1. AlH2Br adsorbed on Al-terminated Al3Ti(110): rev-vdW-DF2 change in zero-point energy upon adsorption 0.05 eV, Bader charge on the adsorbate (net) -1.22 e, ΔWF on adsorption, 1.4 nm² per adsorbate 0.41 eV, highest unscaled harmonic adsorbate frequency ω_max 1309 cm^-1
2. adsorbed SiI2 on the silicon-terminated (210) surface of TiSi (indexed with b < c < a): rev-vdW-DF2 (remark: a bond is so stretched that an adsorbate may be little more than its pieces) change in zero-point energy upon adsorption 0.02 eV, Bader charge on the adsorbate (net) -0.85 e, ΔWF on adsorption, 0.97 nm² per adsorbate 0.10 eV, highest unscaled harmonic adsorbate frequency ω_max 280 cm^-1
3. N2(ads) on NbSi2(10-12) with Si termination: rev-vdW-DF2 change in zero-point energy upon adsorption 0.05 eV, Bader charge on the adsorbate (net) -0.27 e, ΔWF on adsorption, 1.53 nm² per adsorbate -0.02 eV, highest unscaled harmonic adsorbate frequency ω_max 2144 cm^-1
4. RhCl3* on Al/Rh-terminated RhAl(110): rev-vdW-DF2 (remark: some starts fell apart, so it may be short-lived) change in zero-point energy upon adsorption 0.02 eV, Bader charge on the adsorbate (net) -1.73 e, ΔWF on adsorption, 1.01 nm² per adsorbate 0.26 eV, highest unscaled harmonic adsorbate frequency ω_max 271 cm^-1
5. CH3CH2CH3 on Si-terminated C54-TiSi2(111): rev-vdW-DF2 change in zero-point energy upon adsorption 0.01 eV, Bader charge on the adsorbate (net) -0.05 e, ΔWF on adsorption, 1.36 nm² per adsorbate -0.07 eV, highest unscaled harmonic adsorbate frequency ω_max 2993 cm^-1
6. Al(CH3CH(CH2)CH3)I2 adsorbed on Al-terminated γ-TiAl(110): rev-vdW-DF2 (remark: some starts fell apart, so it may be short-lived) change in zero-point energy upon adsorption 0 eV, Bader charge on the adsorbate (net) -1.04 e, ΔWF on adsorption, 1.37 nm² per adsorbate 0.37 eV, highest unscaled harmonic adsorbate frequency ω_max 3003 cm^-1
7. Al(CH3)2I(ads) on Al3Ta(110) with Al termination: rev-vdW-DF2 (remark: some starts fell apart, so it may be short-lived) change in zero-point energy upon adsorption 0.01 eV, Bader charge on the adsorbate (net) -0.84 e, ΔWF on adsorption, 1.4 nm² per adsorbate 0.11 eV, highest unscaled harmonic adsorbate frequency ω_max 3004 cm^-1
8. SiH4 adsorbed on Si-terminated CoSi2(111): rev-vdW-DF2 (remark: an adsorbed state has a lower form, perhaps behind a barrier) change in zero-point energy upon adsorption 0.03 eV, Bader charge on the adsorbate (net) -0.02 e, ΔWF on adsorption, 1.12 nm² per adsorbate -0.04 eV, highest unscaled harmonic adsorbate frequency ω_max 2170 cm^-1